rev-vdW-DF2 run on dmpd (2,4-dimethylpentadienyl) H-loss step Ru(dmpd)2* → Ru(CH3C(CH)CHC(CH2)CH3)(dmpd)* + H* on Ru(0001) precovered with 3.8 NH per nm², 1.59 nm² cell, dmpd: 2,4-dimethylpentadienyl finished: ν_imag of the transition state (magnitude, slab frozen) = 766 1/cm, Bader charge on the adsorbate in the transition state (net) = -0.34 e, ΔE_ZPE‡ for the forward reaction = -0.17 eV